formula, system, functional, remark, ¹¹⁵In nuclear quadrupole coupling constant (C_Q) [MHz]
amorphous InGaZnO₄ quenched at 270 K/ps, "In atom (bonded to 5 O; 3.65 Å from the defect) at an O vacancy (charge 0; the missing O was bonded to 1 In, 1 Ga and 1 Zn; nearest metals Ga at 1.6 Å, In at 2.4 Å, Zn at 2.5 Å, Zn at 2.8 Å and In at 3.0 Å)", HSE06 on r²SCAN geometries, "such values missed their lab check, which had only other elements; a learned potential made the glass; it may ionize in a larger cell; the sign means little, as η is near 1", -183